When Hf2SnSiO8 (Cmmm) is calculated with DFT-PBE, the ΔE relative to the Cmm2 configuration is -15.40 meV atom⁻¹. When Sc3In5N8 (P222) is calculated with DFT (LDA) (remark: doubtful: it includes the strain energy of another functional's geometry), the ΔE relative to the Cmm2 configuration is 2.651 meV atom⁻¹. We ran DFT-HSE06 on Li3TaSe2Te2 (F-43m) (remark: doubtful: it includes the strain energy of another functional's geometry) and found that its ΔE relative to the Cmm2 configuration is 3.086 meV atom⁻¹. When Zn3CdS2Te2 (Cmm2) (P2 order) is calculated with Stillinger-Weber (force field), the ΔE relative to the Cmm2 configuration is 0.007 meV atom⁻¹. When ZrGe2SiO8 (Immm) is calculated with SevenNet-l3i5+D3(BJ) (machine-learned potential), the ΔE relative to the Cmm2 configuration is 8.533 meV atom⁻¹. We ran PET-MAD-S 1.6+D3(BJ) (machine-learned potential) on Al2In2P3Sb (Cmm2) (P2 order) and found that its ΔE relative to the Cmm2 configuration is 1.187 meV atom⁻¹. When Nb4CN3 (Cm) is calculated with PBE+rVV10L (remark: doubtful: it includes the strain energy of another functional's geometry), the ΔE relative to the Cmm2 configuration is -0.981 meV atom⁻¹.